Calculations on the gas-phase dissociative electron attachment e⁻ + RuMeF → RuF + CH3⁻ with CCSD(T)//ωB97X-D3(BJ) (remark: not checked against measurements) yield a 0 K thermochemical limit for the reaction of 2.60 eV.

With B2GP-PLYP-D3(BJ)//ωB97X-D3(BJ), we obtain for the gas-phase dissociative electron attachment e⁻ + TaO(OMe)3 → TaO(OMe)2⁻ + OCH3 (remark: not checked against measurements) a 0 K thermochemical limit for the reaction of 4.06 eV.